Formula; System; Theory; ⁶⁹Ga quadrupole coupling constant [MHz]; Voronoi spin population of the atom [electrons]
GaN; Rh-for-Ga substitution (Rh_{Ga}), charge -1, spin 3/2, about C3v symmetry, nucleus: Ga with 4 N at 1.95 Å, 5.19 Å from the atom with the most spin; r²SCAN on HSE06 geometries; -0.34; 0.003